DFT results

Task: estimate the r2SCAN+rVV10 result for VPtSe4 (space group P-3m1).
Answer: electronic DOS in a window of about ±0.2 eV centered on the Fermi energy 0.429 states/eV per atom, degree of spin polarisation around E$_{F}$ 72.06 % and largest local magnetic moment (spin contribution) 1.595 Bohr magnetons

Task: estimate the SCAN result for SrCa$_{6}$Sn intermetallic (space group P4/mmm, tetragonal) (remark: doubtful: the k-mesh, or the interpolation on it, may be too coarse).
Answer: electronic DOS in a window of about ±0.2 eV centered on the Fermi energy 0.757 states/eV per atom

Task: estimate the PBEsol result for TaSi3C4 (space group P3m1).
Answer: electronic DOS in a window of about ±0.2 eV centered on the Fermi energy 0.351 states/eV per atom

Task: estimate the PBE result for RuAl$_{2}$ intermetallic (space group P$\bar{3}$m1, trigonal).
Answer: electronic DOS in a window of about ±0.2 eV centered on the Fermi energy 0.616 states/eV per atom and average v$_{F}$ 5.004 10⁵ m/s

Task: estimate the PBE result for CrCoNi$_{2}$B$_{4}$ (chromium cobalt nickel boride) (space group Pm, monoclinic) (-1.5% biaxial strain parallel to (001)).
Answer: electronic DOS in a window of about ±0.2 eV centered on the Fermi energy 0.558 states/eV per atom, strain energy per atom 4.544 meV per atom and direction-averaged in-plane stress σ$_{ip}$ (positive for tension) -5.793 GPa

Q: What does r2SCAN give for TiNiGe$_{2}$Si$_{2}$ (space group C2, monoclinic)?
A: The electronic DOS in a window of about ±0.2 eV centered on the Fermi energy is 0.478 states/eV per atom.

Q: What does optB88-vdW give for Pt$_{6}$PbSi$_{2}$ (platinum lead silicide) (space group P$\bar{6}$2m, hexagonal)?
A: The electronic DOS in a window of about ±0.2 eV centered on the Fermi energy is 0.215 states/eV per atom.

Task: estimate the PBE result for NiAs-type PtBi (space group P63/mmc).
Answer: electronic DOS in a window of about ±0.2 eV centered on the Fermi energy 0.455 states/eV per atom and average v$_{F}$ 9.007 10⁵ m/s